{"formula": "(110) face of silicon with F at a coverage of 7.2 nm⁻² substituting for H in an original termination of one H per outermost atom", "case": "recoil ejection of SiF from the surface, kick along the outward normal to the group SiF as a whole, which has 3 Si-Si bonds to the surface and whose Si lies 1.33 Å below the highest atom, 1.25 nm² cell at 0 K, one trajectory after a recoil of 8.874 eV", "xc": "r2SCAN molecular dynamics", "magnetisation integrated within the SiF group's atomic spheres at t = 8.79 fs [μ_B]": 0.00, "magnetisation integrated within the SiF group's atomic spheres at t = 17.79 fs [μ_B]": 0.00, "magnetisation integrated within the SiF group's atomic spheres at t = 29.79 fs [μ_B]": 0.00, "magnetisation integrated within the SiF group's atomic spheres at t = 41.79 fs [μ_B]": 0.00, "magnetisation integrated within the SiF group's atomic spheres at t = 59.79 fs [μ_B]": 0.00, "magnetisation integrated within the SiF group's atomic spheres at t = 82.29 fs [μ_B]": 0.01}